DFT results

Crystal & Space group & Case & Functional & Remark & Isotropic hyperfine constant a(²⁹Si) [MHz] & Anisotropic ²⁹Si hyperfine constant b (A∥ = a + 2b) [MHz] \\
\hline
diamond cubic Si & Fd$\bar{3}$m, #227 & Rh in an interstitial position, charge 0, spin 1/2, about C2v symmetry, nucleus: Si with 4 Si at 2.35 to 2.36 Å, 4.44 Å from the atom with the most spin, mean of 4 alike & DD-PBE0 on HSE06 geometries & sensitive to the k-mesh; the isotropic part lacks core polarization & -11.4 & -1.94 \\